DFT results

## wurtzite cadmium telluride
HSE06 with spin-orbit coupling results
overall uniaxial spin fraction at the conduction band minimum in HSE06: 50 %
HSE06 VBM valley splitting: 0.000 meV
HSE06+SOC band gap indirectness (E_dir − Eg): 0.00 eV